Compound & System & Method & Remark & E$_{diss}$ at 0 K [eV] \\
\hline
PbF⁺ formation from gaseous PbF$_2$⁺ by neutral loss of F & - & ωB97M-V//ωB97X-D3(BJ) & not checked against measurements & 0.51 \\
gas-phase elimination of an atomic chlorine anion from SbCl$_4$⁻ to leave SbCl$_3$ & - & ωB97M-V//ωB97X-D3(BJ) & not checked against measurements & 1.77 \\
the gas-phase dissociation GaMe2I⁺ → GaMe2⁺ + I & - & ωB97M-V//ωB97X-D3(BJ) & not checked against measurements & 0.55 \\
gas-phase elimination of an atomic fluorine anion from GeOF⁻ to leave GeO & - & ωB97M-V//ωB97X-D3(BJ) & not checked against measurements & 2.58 \\
the gas-phase dissociation PtOCl2⁺ → PtCl2 + O⁺ & - & ωB97M-V//ωB97X-D3(BJ) & not checked against measurements & 6.10 \\
gas-phase elimination of an atomic chlorine anion from InCl$_2$(PH$_3$)⁻ to leave InCl(PH$_3$) & - & ωB97M-V//ωB97X-D3(BJ) & not checked against measurements & 1.58 \\
the gas-phase dissociation TiF(OH)⁻ → TiF⁻ + OH & - & ωB97M-V//ωB97X-D3(BJ) & not checked against measurements & 4.99 \\
gas-phase elimination of an atomic hydrogen anion from MoHF$_5$⁻ to leave MoF$_5$ & - & ωB97M-V//ωB97X-D3(BJ) & not checked against measurements & 4.12 \\
the gas-phase dissociation SnS2⁻ → SnS + S⁻ & - & ωB97M-V//ωB97X-D3(BJ) & not checked against measurements & 2.51 \\
gas-phase elimination of an atomic oxygen anion from ReO$_2$Cl$_2$⁻ to leave ReOCl$_2$ & - & ωB97M-V//ωB97X-D3(BJ) & not checked against measurements & 6.99 \\
the gas-phase dissociation GaMe2(CH2Ph)⁻ → GaMe2 + CH2Ph⁻ & - & ωB97M-V//ωB97X-D3(BJ) & not checked against measurements & 2.03 \\
gas-phase dissociation SeCl(SMe)⁻ → SeCl⁻ + SMe & - & ωB97M-V//ωB97X-D3(BJ) & not checked against measurements & 1.66 \\
gas-phase dissociation HfCl4(SMe2)⁺ → HfCl4 + Me2S⁺ & - & ωB97M-V//ωB97X-D3(BJ) & not checked against measurements & 0.32 \\
the gas-phase dissociation RhBr(CO)⁺ → Rh(CO)⁺ + Br & - & ωB97M-V//ωB97X-D3(BJ) & not checked against measurements & 1.44 \\
gas-phase dissociation NHMe⁺ (rearranged) → CH2=NH + H⁺ & parent molecule: methylaminyl radical & ωB97M-V//ωB97X-D3(BJ) & not checked against measurements & 8.83 \\
the gas-phase dissociation Mo(NH2)4⁺ → Mo(NH2)3 + NH2⁺ & - & ωB97M-V//ωB97X-D3(BJ) & not checked against measurements & 8.15 \\
gas-phase dissociation HfCl3(acac)⁻ → HfCl3 + acac⁻ & acac: acetylacetonato & ωB97M-V//ωB97X-D3(BJ) & not checked against measurements & 4.54 \\
gas-phase dissociation C2F5CH=CH2⁻ (much stretched) → CF3CF2CHCH⁻ + H & parent molecule: 3,3,4,4,4-pentafluoro-1-butene & ωB97M-V//ωB97X-D3(BJ) & not checked against measurements; the ion is at best metastable; a dipole-bound anion wouldn't show in this basis & 2.79 \\
gas-phase elimination of an atomic chlorine anion from NbOCl⁻ to leave NbO & - & ωB97M-V//ωB97X-D3(BJ) & not checked against measurements & 2.61 \\
gas-phase elimination of an atomic oxygen anion from AlOBr⁻ to leave AlBr & - & ωB97M-V//ωB97X-D3(BJ) & not checked against measurements & 4.42 \\
the gas-phase dissociation GeMe3(OMe)⁺ → GeMe2(OMe)⁺ + CH3 & - & ωB97M-V//ωB97X-D3(BJ) & not checked against measurements & 0.83 \\
gas-phase dissociation Mo(MeCp)(CO)2(NO)⁺ → Mo(CO)2(NO)⁺ + MeCp & - & ωB97M-V//ωB97X-D3(BJ) & not checked against measurements; the double hybrid and the other functionals disagree & 4.36 \\
gas-phase dissociation SiCl2(NHtBu)⁻ → SiCl(NHtBu)⁻ + Cl & - & ωB97M-V//ωB97X-D3(BJ) & not checked against measurements & 4.82 \\
the gas-phase dissociation AlH2(OSiMe3)⁻ → AlH2 + OSiMe3⁻ & - & ωB97M-V//ωB97X-D3(BJ) & not checked against measurements & 3.04 \\